DFT results

Calculations on an O atom (neighbours Ga at 1.87 Å (which has 4 O), Zn at 2.01 Å (4 O), In at 2.14 Å (5 O), In at 2.43 Å (5 O)) in low-density amorphous InGaZnO4 (5.53 g/cm³) (defect-free, quenched sample 4, 1 eV broadening, energy scale calibrated to ZnO's measured peak) with r²SCAN with a full core hole (remark: not checked against measurements; a learned potential made the glass) yield a cross section at the 1st of 2 maxima in the O K-edge NEXAFS spectrum of 1.05 Mb and a σ_peak (O K-edge, 2nd of 2 peaks) of 1.12 Mb.